{"compound": "LaNi2Si2", "space_group": "I4/mmm, No. 139", "method": "r2SCAN meta-GGA", "root-mean-square Fermi velocity [10⁵ m/s]": 4.49, "plasma frequency along a [eV]": 4.32, "plasma frequency along b [eV]": 4.32, "plasma frequency along c [eV]": 5.16}
{"compound": "LuNi", "space_group": "Pm-3m", "method": "r2SCAN meta-GGA", "root-mean-square Fermi velocity [10⁵ m/s]": 6.96, "plasma frequency along a [eV]": 6.64, "plasma frequency along b [eV]": 6.64, "plasma frequency along c [eV]": 6.64}
{"compound": "V2Ru3Ir3", "space_group": "P-6m2", "method": "r2SCAN meta-GGA", "root-mean-square Fermi velocity [10⁵ m/s]": 2.93, "plasma frequency along a [eV]": 3.66, "plasma frequency along b [eV]": 3.66, "plasma frequency along c [eV]": 4.50}
{"compound": "B2 IrAl", "method": "r2SCAN meta-GGA", "root-mean-square Fermi velocity [10⁵ m/s]": 7.38, "plasma frequency along a [eV]": 4.38, "plasma frequency along b [eV]": 4.38, "plasma frequency along c [eV]": 4.38}
{"compound": "Ce2Ir3Al9", "space_group": "Cmcm", "method": "r2SCAN meta-GGA", "root-mean-square Fermi velocity [10⁵ m/s]": 2.08, "plasma frequency along a [eV]": 2.12, "plasma frequency along b [eV]": 1.99, "plasma frequency along c [eV]": 1.53}
{"compound": "ThNi5", "space_group": "P6/mmm", "method": "r2SCAN meta-GGA", "root-mean-square Fermi velocity [10⁵ m/s]": 2.98, "plasma frequency along a [eV]": 3.43, "plasma frequency along b [eV]": 3.43, "plasma frequency along c [eV]": 4.09}
{"compound": "ZrNi5", "space_group": "P6/mmm, No. 191", "method": "r2SCAN meta-GGA", "root-mean-square Fermi velocity [10⁵ m/s]": 3.13, "plasma frequency along a [eV]": 3.86, "plasma frequency along b [eV]": 3.86, "plasma frequency along c [eV]": 4.61}
{"compound": "Fe5Al6", "space_group": "Immm, No. 71", "method": "r2SCAN meta-GGA", "root-mean-square Fermi velocity [10⁵ m/s]": 2.54, "plasma frequency along a [eV]": 2.84, "plasma frequency along b [eV]": 1.61, "plasma frequency along c [eV]": 1.95}
{"compound": "Ti3Ni12Al", "space_group": "Im-3m, No. 229", "method": "r2SCAN meta-GGA", "root-mean-square Fermi velocity [10⁵ m/s]": 2.40, "plasma frequency along a [eV]": 2.53, "plasma frequency along b [eV]": 2.53, "plasma frequency along c [eV]": 2.53}
{"compound": "Ta2MnAl3", "space_group": "R-3m, No. 166", "method": "r2SCAN meta-GGA", "root-mean-square Fermi velocity [10⁵ m/s]": 2.29, "plasma frequency along a [eV]": 2.06, "plasma frequency along b [eV]": 2.06, "plasma frequency along c [eV]": 2.23}
{"compound": "Ac2Al9", "space_group": "I4/mmm, No. 139", "method": "r2SCAN meta-GGA", "root-mean-square Fermi velocity [10⁵ m/s]": 5.08, "plasma frequency along a [eV]": 4.17, "plasma frequency along b [eV]": 4.17, "plasma frequency along c [eV]": 2.43}
{"compound": "TiTa3Ni12", "space_group": "P4/mmm", "method": "r2SCAN meta-GGA", "root-mean-square Fermi velocity [10⁵ m/s]": 4.35, "plasma frequency along a [eV]": 4.10, "plasma frequency along b [eV]": 4.10, "plasma frequency along c [eV]": 3.93}
{"compound": "VRu3Ir2", "space_group": "P-62m", "method": "r2SCAN meta-GGA", "root-mean-square Fermi velocity [10⁵ m/s]": 4.79, "plasma frequency along a [eV]": 4.76, "plasma frequency along b [eV]": 4.76, "plasma frequency along c [eV]": 4.98}
{"compound": "CoNiAl2", "space_group": "Fm-3m, No. 225", "method": "r2SCAN meta-GGA", "root-mean-square Fermi velocity [10⁵ m/s]": 9.13}
{"compound": "HfFeCo", "space_group": "Imma", "method": "r2SCAN meta-GGA", "root-mean-square Fermi velocity [10⁵ m/s]": 3.45, "plasma frequency along a [eV]": 3.51, "plasma frequency along b [eV]": 3.74, "plasma frequency along c [eV]": 3.79}
{"compound": "VRu3Ir3", "space_group": "P63/m", "method": "r2SCAN meta-GGA", "root-mean-square Fermi velocity [10⁵ m/s]": 4.47, "plasma frequency along a [eV]": 4.38, "plasma frequency along b [eV]": 4.38, "plasma frequency along c [eV]": 4.22}
{"compound": "Ni31Si12", "space_group": "P321", "method": "r2SCAN meta-GGA", "root-mean-square Fermi velocity [10⁵ m/s]": 1.62, "plasma frequency along a [eV]": 1.98, "plasma frequency along b [eV]": 1.98, "plasma frequency along c [eV]": 1.70}
{"compound": "YAl2", "space_group": "Fd-3m", "method": "r2SCAN meta-GGA", "root-mean-square Fermi velocity [10⁵ m/s]": 4.25, "plasma frequency along a [eV]": 3.70, "plasma frequency along b [eV]": 3.70, "plasma frequency along c [eV]": 3.70}
{"compound": "Y2Ir3Al9", "space_group": "Cmcm, No. 63", "method": "r2SCAN meta-GGA", "root-mean-square Fermi velocity [10⁵ m/s]": 4.71, "plasma frequency along a [eV]": 3.86, "plasma frequency along b [eV]": 3.59, "plasma frequency along c [eV]": 2.18}
{"compound": "Y2Ni4Al3", "space_group": "Cmce, No. 64", "method": "r2SCAN meta-GGA", "root-mean-square Fermi velocity [10⁵ m/s]": 3.43, "plasma frequency along a [eV]": 2.94, "plasma frequency along b [eV]": 3.65, "plasma frequency along c [eV]": 3.19}
{"compound": "MnIr2", "space_group": "Cm, No. 8", "method": "r2SCAN meta-GGA", "root-mean-square Fermi velocity [10⁵ m/s]": 3.24, "plasma frequency along a [eV]": 2.60, "plasma frequency along b [eV]": 4.57, "plasma frequency along c [eV]": 2.76}
{"compound": "ordered Hf0.5Zr0.5Ni", "space_group": "Pmma, No. 51", "method": "r2SCAN meta-GGA", "root-mean-square Fermi velocity [10⁵ m/s]": 4.03, "plasma frequency along a [eV]": 3.29, "plasma frequency along b [eV]": 4.17, "plasma frequency along c [eV]": 3.35}
{"compound": "MnCo", "space_group": "Pm-3m, No. 221", "method": "r2SCAN meta-GGA", "root-mean-square Fermi velocity [10⁵ m/s]": 4.16, "plasma frequency along a [eV]": 5.40, "plasma frequency along b [eV]": 5.40, "plasma frequency along c [eV]": 5.40}
{"compound": "ordered Fe2Ga0.5Al2.5", "space_group": "Pmmm, No. 47", "method": "r2SCAN meta-GGA", "root-mean-square Fermi velocity [10⁵ m/s]": 2.57, "plasma frequency along a [eV]": 2.02, "plasma frequency along b [eV]": 2.75, "plasma frequency along c [eV]": 1.75}